Simulation summary

A V_O-N_O pair in bixbyite diindium trioxide (net spin 1 μB at charge +2 and 0 μB at charge +1, in a metastable form at charge +1) was studied in DD-r2SCAN (remark: one charge is never the lowest (negative U); the host also self-traps holes; such values missed their lab check), where its emission bandwidth at 0 K for hole capture by a center of charge +1 equals 0.43 eV.
Within r2SCAN+rVV10, the etch step (*O)Si(OH)3 + H2O(g) → *OH + Si(OH)4(g) (H2O breaking the last Si-O back bond; once the site has reacted with 2 H2O) on SiO2 (amorphous, free surface OH: 1.4 nm⁻²) (at the Si that starts bonded to O at 1.62, O at 1.63, O at 1.63 and O at 1.64 Å, whose 1.64 Å bond breaks, 1.45 nm² cell) (remark: one patch of a glass that a learned potential made; one site of one small amorphous model; the surface is metastable, as it has a lower form) is found to have a Si-O distance at the transition state (a bond that the reaction forms) of 1.74 Å, a O-H distance at the transition state (a bond that the reaction forms) of 1.53 Å, a scissile O–H bond length in the transition structure of 1.02 Å, a scissile Si–O bond length in the transition structure of 2.27 Å and a lower limit on the imaginary-mode frequency ν_i at the saddle point of 224 cm⁻¹.
Within r2SCAN ΔSCF on r2SCAN+rVV10 geometries, a surface Hf atom (bonded to 3 O and 3 F, and to F of the adsorbate; 2.7 Å below the adsorbate-free surface's top heavy atom) beside intact adsorbed XeF2 on F-terminated amorphous HfO2 (6.7 F nm⁻²) (coverage 0.84 per nm²) (remark: its lab check passed, but had no case like this; one small patch, and a learned potential made the glass; the surface is metastable, as it has a lower form; at best metastable, as a reacted form is lower; less sure for a transition metal in a compound) is found to have a ΔBE(Hf 4f7/2) vs. the substrate peak of 0.84 eV, an initial-state contribution to the Hf 4f7/2 core-level shift relative to the substrate peak of 0.64 eV and a Hf 4f7/2 XPS shift due to final-state effects, measured from the substrate's own peak of 0.20 eV.
A C atom (in C9H21O3Ti; bonded to 3 H and C; one of 6 alike) of the adsorbed product of the step Ti(OiPr)4 → Ti(OiPr)3* + OiPr* on clean anatase TiO2(101) surface (coverage 0.86 per nm²) was studied in PBEsol ΔSCF on r2SCAN+rVV10 geometries (remark: not checked against measurements; the product may have lower forms), where its core-level C 1s binding-energy shift (relative to C bonded to 3 H and C in gaseous Ti(OiPr)4) equals 0.12 eV.
Within r2SCAN+rVV10, SiH2I2 adsorbed on H-terminated Si(110), with one H on each top Si atom (coverage 0.80 per nm², intact) is found to have an E_def(surface) of 0.00 eV, a deformation energy of the adsorbate of 0.00 eV, an interaction energy between the distorted adsorbate and distorted surface of -0.36 eV, an E_ads,nl (nonlocal dispersion part of the adsorption energy) of -0.26 eV, a ΔZPE_ads of 0.01 eV and a highest normal-mode wavenumber of the adsorbate in the harmonic approximation of 2259 cm⁻¹.
Within r²SCAN, Rh solute at the Σ5(210)[001] STGB in bcc Mo (one solute atom per 0.89 nm²) (remark: only its sign was checked against measurements; the fracture surfaces are metastable) is found to have a change in ideal work of separation per segregant atom, Rice-Wang thermodynamic model, segregant at its most favourable site on either fracture surface (negative if embrittling) of -0.40 eV and a change in ideal work of separation per area, solute in its most stable free-surface site on either side of -0.07 J m⁻².
the transition state for diffusion of F into the Ru(0001) surface (the most weakly bound atom of an adsorbed layer of 5.2 F atoms/nm² (3 per cell), with the others left on the surface, between its most stable site on the surface and that 2.15 to 4.3 Å deep) was studied in rev-vdW-DF2 (remark: the saddle leads to a state with a displaced host atom; the saddle leads to a state with another adatom moved), where its lower frequency of the two F modes orthogonal to the reaction coordinate in a rigid host equals 427 cm⁻¹ and its vibrational wavenumber of F in the frozen host (upper of two modes normal to the path) equals 548 cm⁻¹.
thermal ALD of Ir on Ir(111) using sequential pulses of Ir(hfac)(CO)2, O2 and NH3 (doses: 10 Pa for 2 s then 100 Pa for 10 s then 100 Pa for 10 s, with 5 s purges, hfac: hexafluoroacetylacetonate) was studied in a mean-field microkinetic model on r2SCAN+rVV10//rev-vdW-DF2 (worse than guessing on published processes) (remark: this model missed its lab check; the model has no sink for the precursor's carbon, so any that stays limits growth; no sign that the precursor is stable), where its highest temperature of the ALD window, scanned from 50 to 400 °C equals 400 °C.